r²SCAN predicts that monoclinic Al3Ba2Ga2 [C2/m, No. 12] has an avg. Bader vol. (Ba) of 30.4 Å3, an avg. Bader vol. (Ga) of 32.8 Å3 and an avg. Bader vol. (Al) of 23.0 Å3.
r²SCAN gives tetragonal CoIn2Ni2Sc5 [P4/mbm, No. 127] an avg. Bader vol. (Sc) of 12.1 Å3, an avg. Bader vol. (Co) of 26.2 Å3, an avg. Bader vol. (Ni) of 21.1 Å3 and an avg. Bader vol. (In) of 29.0 Å3.
r²SCAN gives monoclinic Lu3O3P [C2/m, No. 12] an avg. Bader vol. (Lu) of 13.0 Å3, an avg. Bader vol. (P) of 30.4 Å3 and an avg. Bader vol. (O) of 14.1 Å3.
r²SCAN gives tetragonal Ag2CeO2Se2U [P4mm, No. 99] an avg. Bader vol. (Ag) of 18.8 Å3, an avg. Bader vol. (Ce) of 18.9 Å3, an avg. Bader vol. (U) of 19.9 Å3, an avg. Bader vol. (O) of 12.4 Å3 and an avg. Bader vol. (Se) of 26.6 Å3.
r²SCAN predicts that orthorhombic CoGaLa2 [Cmcm, No. 63] has an avg. Bader vol. (La) of 24.8 Å3, an avg. Bader vol. (Co) of 19.9 Å3 and an avg. Bader vol. (Ga) of 29.9 Å3.
r2SCAN+rVV10 predicts that Sr4Sb2N [I4/mmm] has an avg. Bader vol. (Sr) of 20.5 Å3, an avg. Bader vol. (Sb) of 57.3 Å3 and an avg. Bader vol. (N) of 19.5 Å3.
r²SCAN predicts that cubic B12SrY [Fm-3m, No. 225] has an avg. Bader vol. (Sr) of 16.2 Å3, an avg. Bader vol. (Y) of 15.4 Å3 and an avg. Bader vol. (B) of 9.1 Å3.
r2SCAN+rVV10 gives monoclinic I8Li2Pa [C2/m, No. 12] an avg. Bader vol. (Li) of 4.3 Å3, an avg. Bader vol. (Pa) of 20.8 Å3 and an avg. Bader vol. (I) of 52.0 Å3.
r²SCAN predicts that cubic NiPtRhSn [F-43m, No. 216] has an avg. Bader vol. (Ni) of 11.0 Å3, an avg. Bader vol. (Rh) of 16.1 Å3, an avg. Bader vol. (Pt) of 18.5 Å3 and an avg. Bader vol. (Sn) of 13.9 Å3.
r²SCAN gives tetragonal NiRu4Zr5 [P4/mmm, No. 123] an avg. Bader vol. (Zr) of 13.4 Å3, an avg. Bader vol. (Ni) of 18.1 Å3 and an avg. Bader vol. (Ru) of 21.6 Å3.
r²SCAN gives tetragonal La2Pd5Sn [I4mm, No. 107] an avg. Bader vol. (La) of 20.6 Å3, an avg. Bader vol. (Pd) of 20.9 Å3 and an avg. Bader vol. (Sn) of 23.2 Å3.
r2SCAN+U gives Na2Mg2Fe2(SO4)3(SeO4)3 [R3] an avg. Bader vol. (Na) of 9.6 Å3, an avg. Bader vol. (Mg) of 4.7 Å3, an avg. Bader vol. (Fe) of 7.5 Å3, an avg. Bader vol. (Se) of 8.3 Å3, an avg. Bader vol. (S) of 3.4 Å3 and an avg. Bader vol. (O) of 16.5 Å3.
r²SCAN predicts that monoclinic P2Y [P21/c, No. 14] has an avg. Bader vol. (Y) of 14.7 Å3 and an avg. Bader vol. (P) of 22.4 Å3.
r2SCAN+U predicts that Rb5Ce2Cl12 [C2/m] has an avg. Bader vol. (Rb) of 28.8 Å3, an avg. Bader vol. (Ce) of 18.2 Å3 and an avg. Bader vol. (Cl) of 32.8 Å3.
r²SCAN predicts that trigonal Ga2Ir2LaSr [P-3m1, No. 164] has an avg. Bader vol. (Sr) of 19.5 Å3, an avg. Bader vol. (La) of 21.0 Å3, an avg. Bader vol. (Ir) of 30.1 Å3 and an avg. Bader vol. (Ga) of 18.6 Å3.
r²SCAN gives tetragonal Ir4Sc3Ta [I4/mmm, No. 139] an avg. Bader vol. (Sc) of 9.4 Å3, an avg. Bader vol. (Ta) of 13.0 Å3 and an avg. Bader vol. (Ir) of 22.8 Å3.
r2SCAN+rVV10 predicts that rhombohedral CaRhSiSr [R3m, No. 160] has an avg. Bader vol. (Sr) of 30.8 Å3, an avg. Bader vol. (Ca) of 31.8 Å3, an avg. Bader vol. (Rh) of 31.7 Å3 and an avg. Bader vol. (Si) of 22.6 Å3.
r²SCAN predicts that orthorhombic CuGa6Pd5 [Cmmm, No. 65] has an avg. Bader vol. (Pd) of 16.8 Å3, an avg. Bader vol. (Cu) of 12.9 Å3 and an avg. Bader vol. (Ga) of 12.6 Å3.
r²SCAN gives orthorhombic BaGa3Pd2 [Cmcm, No. 63] an avg. Bader vol. (Ba) of 26.4 Å3, an avg. Bader vol. (Pd) of 20.4 Å3 and an avg. Bader vol. (Ga) of 17.8 Å3.
r2SCAN+rVV10 predicts that SrCaY2Te4 [P2/m] has an avg. Bader vol. (Sr) of 19.5 Å3, an avg. Bader vol. (Ca) of 15.0 Å3, an avg. Bader vol. (Y) of 17.5 Å3 and an avg. Bader vol. (Te) of 45.0 Å3.
r²SCAN gives Nb6CoAl [Pm-3] an avg. Bader vol. (Nb) of 17.1 Å3, an avg. Bader vol. (Co) of 16.7 Å3 and an avg. Bader vol. (Al) of 15.2 Å3.
r²SCAN gives orthorhombic AgAl2CaCu2 [Cmmm, No. 65] an avg. Bader vol. (Ca) of 14.1 Å3, an avg. Bader vol. (Cu) of 20.6 Å3, an avg. Bader vol. (Ag) of 24.7 Å3 and an avg. Bader vol. (Al) of 11.6 Å3.
r²SCAN gives hexagonal calcium selenate (CaSeO4) [P6422, No. 181] an avg. Bader vol. (Ca) of 12.3 Å3, an avg. Bader vol. (Se) of 8.4 Å3 and an avg. Bader vol. (O) of 16.8 Å3.
r2SCAN+rVV10 gives Mn3CrS8 [R-3m] an avg. Bader vol. (Mn) of 8.8 Å3, an avg. Bader vol. (Cr) of 9.0 Å3 and an avg. Bader vol. (S) of 23.0 Å3.